Simulation summary

With DFT (r2SCAN), we obtain for Mn₂Co₂NiPtAl₂ (P4̄m2) an occupation n_3d per Mn atom of 5.7, a Mn 3d-band center vs. EF (occupied states) of -2.52 eV, an occupation n_3d per Co atom of 7.9, a Co 3d-band center vs. EF (occupied states) of -1.93 eV, an occupation n_3d per Ni atom of 8.8 and a Ni 3d-band center vs. EF (occupied states) of -2.47 eV.
Calculations on Pd₄ZnIn₃ (P4/mmm) with DFT (r2SCAN) yield a lightness in the CIE L*a*b* color space of 73, a CIELAB a* (+ red, − green) of 17, a b* of 8 and a CIELAB chroma C* of 18.
With DFT (r2SCAN), we obtain for Sr₄Zn₂GaSi₅ (P6̄m2) (remark: metallic, and in good metals electrons carry most of the heat) a ratio of bulk to shear moduli (K/G) of 1.44, a longitudinal wave speed cL of 5.12 km/s, a sound velocity vT (shear mode) of 3.08 km/s, a vm of 3.40 km/s, a θD of 353 K and an amorphous limit of the lattice thermal conductivity of 0.76 W/(m·K).
With r2SCAN+rVV10, we obtain for Sr₄AsPBr₂ (P2/m) a heat of formation of -1.84 eV atom⁻¹.
With DFT (r2SCAN), we obtain for FeCo₂Zn (P4/mmm) an occupation n_3d per Fe atom of 6.7, a Fe 3d-band center vs. EF (occupied states) of -2.97 eV, an occupation n_3d per Co atom of 7.9, a Co 3d-band center vs. EF (occupied states) of -2.04 eV, an occupation n_3d per Zn atom of 10 and a Zn 3d-band center vs. EF (occupied states) of -7.23 eV.
Calculations on KInCl₂ (P4/mmm) with r2SCAN+rVV10 yield an electron density-of-states effective mass of 0.72 m₀, a CB effective density of states at room temperature of 1.5e+19 per cm³, an energy separation to the next conduction band of 0.59 eV, a hole eff. mass of 0.33 m₀, a hole density-of-states effective mass of 0.50 m₀ and a NV (300 K) of 8.9e+18 per cm³.
With r2SCAN+U, we obtain for CuTcO₄Br (C2/m) an average net Bader charge per Cu atom of 0.99 e, an average net Bader charge per Tc atom of 2.60 e, an average net Bader charge per O atom of -0.84 e and an average net Bader charge per Br atom of -0.24 e.
Calculations on Si₂BP (I4̄2d) with GW (G0W0 from r2SCAN) yield a calculated lowest direct bandgap of 1.07 eV, a Z_VBM of 0.78 and a quasi-particle pole strength at the conduction band bottom of 0.80.
Calculations on InSe₂ (Cmcm) with DFT (r2SCAN) yield a V/N of 24.7 Å³ per atom.
With hybrid DFT (HSE06), we obtain for K₃Tb₂DySe₆ (C2/m) (remark: 4f levels left out) a calculated lowest direct bandgap of 3.22 eV.
With DFT (r2SCAN), we obtain for SrNiP₂ (Cmcm) a density of states at the Fermi energy of 0.33 per eV per atom.
With r2SCAN+U, we obtain for TlAgNpCl6 (P-31c) an energy above the ground-state hull of 10 meV per atom and a density of 4.33 g/cm^3.
Calculations on YGaTe₂ (R3̄m) with r2SCAN+rVV10 yield an elastic stiffness constant C11 of 68.0 GPa, an elastic stiffness constant C12 of 14.4 GPa, an elastic stiffness constant C13 of 23.5 GPa, an elastic stiffness constant C33 of 59.1 GPa, an elastic stiffness constant C44 of 38.1 GPa and an elastic stiffness constant C14 of 15.3 GPa.
With DFT (r2SCAN), we obtain for ScFeRuP₂ (I4̄m2) an interband imaginary permittivity ε″ at 0.5 eV of 30, an interband imaginary permittivity ε″ at 0.75 eV of 30, an interband imaginary permittivity ε″ at 1 eV of 29, an interband imaginary permittivity ε″ at 1.25 eV of 20, an interband imaginary permittivity ε″ at 1.5 eV of 20 and an interband imaginary permittivity ε″ at 2 eV of 13.
Calculations on KBa₂UO₅ (Immm) with r2SCAN+U shifted to the HSE06 gap yield a n(0) of 1.89, an electronic dielectric constant of 3.57, a RI at 589 nm of 1.93, an optical birefringence (λ → ∞) of 0.074, a double refraction for 589 nm light of 0.081 and an Abbe number Vd of 31.
Calculations on BaPbSe₂ (Pmm2) with r2SCAN+rVV10 yield a V/N of 32.9 Å³ per atom.
With r2SCAN+rVV10, we obtain for La₆RuTe₅ (C2/m) a density of states at the Fermi energy of 0.47 per eV per atom.
With hybrid DFT (HSE06), we obtain for Cs₃Rb₂KF₆ (C2/m) a calculated lowest direct bandgap of 7.55 eV and a calculated energy gap including spin-orbit interaction of 7.50 eV.
With DFT (r2SCAN), we obtain for BiMg2IrO8 (Cmmm) an occupation n_2p per O atom of 5.0 and an O 2p-band center vs. EF (occupied states) of -2.87 eV.
Calculations on Rb₃PaS₈ (I4̄2m) with r2SCAN+rVV10 shifted to the HSE06 gap yield a refractive index at 589 nm (E ⊥ c) of 2.19 and a nc(589 nm) of 2.39.
With DFT (r2SCAN), we obtain for LaMg₄ (I4/m) a size of the Mg NMR quadrupolar coupling CQ of 1.58 MHz and a highest nuclear quadrupole resonance frequency of magnesium of 0.446 MHz.
Calculations on Au₂InGe (Pmmn) with DFT (r2SCAN) yield a N(EF) including spin-orbit coupling of 0.29 per eV per atom.
With DFT (r2SCAN), we obtain for ScRh₂Sn₂ (Pmmn) a main component Vzz of the EFG tensor at Sc of 2.95 ×10²¹ V/m², a scandium electric field gradient (EFG) asymmetry parameter of 0.92, a size of the Sc NMR quadrupolar coupling CQ of 15.7 MHz and a highest nuclear quadrupole resonance frequency of scandium of 3.06 MHz.
Calculations on CrPd₁₄Cu (P4/mmm) with DFT (r2SCAN) yield an occupation n_3d per Cr atom of 4.7, a Cr 3d-band center vs. EF (occupied states) of -2.02 eV, an occupation n_4d per Pd atom of 9.3, a Pd 4d-band center vs. EF (occupied states) of -2.62 eV, an occupation n_3d per Cu atom of 9.8 and a Cu 3d-band center vs. EF (occupied states) of -1.97 eV.